{"formula": "TaNbPt2Pd8", "sg": "C2/m", "xc": "vdW-DF-cx", "mean density of states in a window of roughly ±0.4 eV centred on E_F [states/eV per atom]": 0.648}
{"formula": "SrCaIr2Fe2Ge4", "sg": "C222", "xc": "SevenNet-l3i5 (machine-learned potential)", "transverse acoustic velocity v_T in polycrystalline form [km/s]": 2.090, "elastic Debye temperature θ_D [K]": 263.8}
{"formula": "Na3MnH6", "sg": "R-3", "case": "-1.2% biaxial strain in the (11-20) plane", "xc": "HSE", "theoretical bandgap [eV]": 2.42}
{"formula": "Zn5S4Se", "sg": "I-4", "xc": "mBJ", "electron effective mass m* [m_0]": 0.25}
{"formula": "Pb3Ge11", "sg": "R3m", "case": "on the lattice of Sn3Ge11", "xc": "HSE", "theoretical bandgap [eV]": 0.00}
{"formula": "CaLiZrIn", "sg": "F-43m", "xc": "optB88-vdW", "lowest optical phonon frequency at Γ (imaginary shown as negative) [cm⁻¹]": 122.8}
{"formula": "CdI2-type SiS2", "sg": "P-3m1", "xc": "SevenNet-0+D3(BJ) (machine-learned potential)", "lowest optical phonon frequency at Γ (imaginary shown as negative) [cm⁻¹]": 169.5}
{"formula": "RuCuBi2O6", "sg": "R3", "xc": "r²SCAN", "remark": "not the ground state; doubtful: this method may have relaxed the cell to another structure than the given one", "Hill shear modulus [GPa]": 18.73, "polycrystalline Young's modulus (Hill) [GPa]": 52.96, "second-order elastic constant C11 [GPa]": 178.7, "second-order elastic constant C12 [GPa]": 136.9, "second-order elastic constant C13 [GPa]": 59.62, "second-order elastic constant C33 [GPa]": 113.8}